DFT results

- Nb11VB23H in P1: r²SCAN theoretical density 6.70 g cm⁻³, density of states at the Fermi level 0.295 per eV per atom